Formula & Case & Theory & Remark & Result \\
\hline
hydroxylated α-Al$_{2}$O$_{3}$(0001) surface with 15.3 nm⁻² of bridging OH & reaction O-H* + Ge(OMe)4 → O-Ge(OMe)3* + MeOH (first ligand exchange), lateral cell size 1.37 nm² & r²SCAN+rVV10 & - & energy of the slab's highest occupied state with respect to vacuum prior to reaction -5.57 eV; lowest unoccupied orbital energy of the unreacted slab on the vacuum scale -0.60 eV; E$_{HOMO}$ − E$_{vac}$ of the slab after the reaction step with any gaseous product removed -5.39 eV; lowest unoccupied eigenvalue of the final-state slab (E$_{vac}$ = 0, any gas-phase product removed) -0.65 eV \\
NH$_{2}$/H-terminated AlN(10-10) (one NH$_{2}$ per surface Al, one H per surface N) & reaction N-AlCl2* + NH2 → N-AlCl(NH2)* + Cl (ligand's substitution by a radical; following N-H* + AlCl3 → N-AlCl2* + HCl; the grafted Al is bonded to one N and two NH2 of the surface), lateral cell size 0.93 nm² & r²SCAN+rVV10 & - & E$_{HOMO}$ − E$_{vac}$ of the slab after the reaction step with any gaseous product removed -5.70 eV; lowest unoccupied eigenvalue of the final-state slab (E$_{vac}$ = 0, any gas-phase product removed) -1.65 eV; net change over the step in the simulation cell's out-of-plane dipole (positive outwards, initial surface to final surface, any gas-phase product removed) 0.26 e Å \\
α-cristobalite SiO$_{2}$(101) at a hydroxyl coverage of 4.9 nm⁻² (one OH per silanol Si) & reaction O-Mg(C5H5)* + H2 → O-MgH* + CpH (co-reactant's ligand exchange; following O-H* + MgCp2 → O-Mg(C5H5)* + CpH; the grafted Mg is bonded to one O and one OH of the surface), lateral cell size 1.63 nm² & r²SCAN+rVV10 & - & E$_{HOMO}$ − E$_{vac}$ of the slab after the reaction step with any gaseous product removed -6.91 eV; lowest unoccupied eigenvalue of the final-state slab (E$_{vac}$ = 0, any gas-phase product removed) -1.66 eV; net change over the step in the simulation cell's out-of-plane dipole (positive outwards, initial surface to final surface, any gas-phase product removed) -0.05 e Å \\
Si0.5Ge0.5(100)-(2×1), with one Cl on each dimer atom & etch step (*Ge)SiCl3 + *Ge-Cl → *Ge + *Ge + SiCl4(g) (SiCl4 leaving, with a neighbour's Cl; once the site has reacted with 2 Cl2), at the Si that starts bonded to Cl at 2.07, Cl at 2.07, Cl at 2.08, Cl at 2.68 and Ge at 2.55 Å, whose 2.55 Å bond breaks, 1.22 nm² cell & r²SCAN+rVV10 & includes the strain of a crowded layer; its k-points omit Γ, so the gap may be too wide; one random arrangement of the alloy & energy of the highest occupied state of the initial slab, referenced to vacuum -6.47 eV; slab conduction band minimum (CBM) including surface states, relative to vacuum, before reaction -4.92 eV \\
Si(110) with a single hydrogen atom chemisorbed on each first-layer silicon atom & etch step (*Si)(*SiH)2SiH + Cl2(g) → (*SiH)2SiHCl + *SiCl (Cl2 breaking the Si-Si back bond), 1.25 nm² slab model & r²SCAN+rVV10 & its k-points omit Γ, so the gap may be too wide & energy of the highest occupied state of the initial slab, referenced to vacuum -5.31 eV; slab conduction band minimum (CBM) including surface states, relative to vacuum, before reaction -3.23 eV; E$_{HOMO}$ − E$_{vac}$ of the slab (after the step, any gaseous product desorbed) -5.65 eV; lowest unoccupied eigenvalue of the reacted slab, referenced to the vacuum level, with no gas-phase products present -3.55 eV \\
Ge(111) with a single hydrogen atom chemisorbed on each first-layer germanium atom & etch step (*Ge)GeHF2 + H2O(g) → *GeH + GeHF2(OH)(g) (H2O breaking the last Ge-Ge back bond), 1.25 nm² slab model & r²SCAN+rVV10 & its k-points omit Γ, so the gap may be too wide & energy of the highest occupied state of the initial slab, referenced to vacuum -5.08 eV; slab conduction band minimum (CBM) including surface states, relative to vacuum, before reaction -3.60 eV; E$_{HOMO}$ − E$_{vac}$ of the slab (after the step, any gaseous product desorbed) -4.69 eV \\
hydroxylated monoclinic HfO2(001), with 7.6 bridging OH per nm² & reaction O-H* + (O)2SiCl2* → (O)3SiCl* + HCl (later ligand exchange; following O-H* + SiCl4 → O-SiCl3* + HCl and then O-H* + O-SiCl3* → (O)2SiCl2* + HCl; the grafted Si is bonded to three O of the surface), 1.06 nm² cell & r²SCAN+rVV10 & - & energy of the slab's highest occupied state with respect to vacuum prior to reaction -7.44 eV; lowest unoccupied orbital energy of the unreacted slab on the vacuum scale -2.91 eV; E$_{HOMO}$ − E$_{vac}$ of the slab after the reaction step with any gaseous product removed -6.99 eV; lowest unoccupied eigenvalue of the final-state slab (E$_{vac}$ = 0, any gas-phase product removed) -2.63 eV \\
β-Si$_{3}$N$_{4}$(0001) with NH$_{2}$ at 6.0 × 10¹⁴ cm⁻² and NH at 6.0 × 10¹⁴ cm⁻² & reaction N-SiH2(NHtBu)* + NH2 → N-SiH(NHtBu)* + NH3 (hydrogen abstraction by a radical; following N-H* + SiH2(NHtBu)2 → N-SiH2(NHtBu)* + tBuNH2; the grafted Si is bonded to one NH of the surface), lateral cell size 1.50 nm² & r²SCAN+rVV10 & - & energy of the slab's highest occupied state with respect to vacuum prior to reaction -4.35 eV; lowest unoccupied orbital energy of the unreacted slab on the vacuum scale -0.59 eV; transition-state shift in the cell's outward dipole with respect to the surface before the reaction step -0.15 e Å \\
clean Si(001)-2×1, calculated in a cell of four dimers & neutral C atom on Si's site, lateral cell size 1.18 nm² & r²SCAN+rVV10 & its k-points omit Γ, so the gap may be too wide & highest occupied state of the slab with C in the second atomic layer, with respect to vacuum -5.11 eV; LUMO level of the slab with C one layer below the top atomic layer (vacuum level = 0) -4.72 eV \\